First-principles data

4H-silicon carbide, S_C-As_Si, ground-state structure at each charge state q
functional: r²SCAN
remark: not checked against measurements
lowest eigenvalue of the elastic dipole tensor in charge state +1, with the Fermi level at the VBM (positive for lattice expansion): 20.8 eV
intermediate principal double-force moment of the defect (elastic dipole, positive = expansive), charge +1, Fermi level at the top of the valence band: 20.8 eV
maximum eigenvalue of the elastic dipole tensor Pij for q = +1 and EF = E_VBM (positive = expansive): 21.8 eV

fluorite calcium fluoride, F_i-F_i, ground-state structure at each charge state q
functional: r²SCAN
remark: the spin is unsure; the supercell may bias an open shell's anisotropy; not checked against measurements
lowest eigenvalue of the elastic dipole tensor in charge state +1, with the Fermi level at the VBM (positive for lattice expansion): 8.4 eV
intermediate principal double-force moment of the defect (elastic dipole, positive = expansive), charge +1, Fermi level at the top of the valence band: 10.7 eV
maximum eigenvalue of the elastic dipole tensor Pij for q = +1 and EF = E_VBM (positive = expansive): 11.1 eV

hafnon (hafnium silicate), point defect Pt_i, lowest-energy state along the hop path
functional: GGA-PBEsol
remark: not checked against measurements
lowest principal elastic dipole moment at charge 0 (positive sign: defect expands the lattice): 10.5 eV
middle principal value of the elastic dipole tensor Pij at q = 0 (positive = expands the crystal): 16.2 eV
highest principal component of the elastic dipole tensor, P_max (charge state 0, positive for expansion of the host): 20.3 eV

monoclinic hafnium oxide (P2_1/c), W_Hf-Mg_Hf, ground-state structure at each charge state q
functional: DD-r²SCAN
remark: not checked against measurements
lowest principal elastic dipole moment at charge 0 (positive sign: defect expands the lattice): -12.3 eV
middle principal value of the elastic dipole tensor Pij at q = 0 (positive = expands the crystal): -7.9 eV
highest principal component of the elastic dipole tensor, P_max (charge state 0, positive for expansion of the host): -7.0 eV

GaN (gallium nitride), N_i-Ge_Ga, ground-state structure at each charge state q
functional: HSE
remark: not checked against measurements
lowest principal elastic dipole moment at charge 0 (positive sign: defect expands the lattice): 8.9 eV
middle principal value of the elastic dipole tensor Pij at q = 0 (positive = expands the crystal): 10.5 eV
highest principal component of the elastic dipole tensor, P_max (charge state 0, positive for expansion of the host): 21.4 eV

HfZrO4 (Pc), N on O's site next to Y on Zr's site, an ordered alloy, in its lowest form at each charge
functional: r²SCAN
remark: not checked against measurements
lowest eigenvalue of the elastic dipole tensor in charge state +2, with the Fermi level at the VBM (positive for lattice expansion): 10.0 eV
intermediate principal double-force moment of the defect (elastic dipole, positive = expansive), charge +2, Fermi level at the top of the valence band: 17.8 eV
maximum eigenvalue of the elastic dipole tensor Pij for q = +2 and EF = E_VBM (positive = expansive): 20.2 eV

sapphire (alumina), La_Al-C_O, ground-state structure at each charge state q
functional: DD-r²SCAN
remark: the supercell may bias an open shell's anisotropy; not checked against measurements
lowest eigenvalue of the elastic dipole tensor in charge state -1, with the Fermi level at the VBM (positive for lattice expansion): 24.5 eV
intermediate principal double-force moment of the defect (elastic dipole, positive = expansive), charge -1, Fermi level at the top of the valence band: 50.3 eV
maximum eigenvalue of the elastic dipole tensor Pij for q = -1 and EF = E_VBM (positive = expansive): 55.0 eV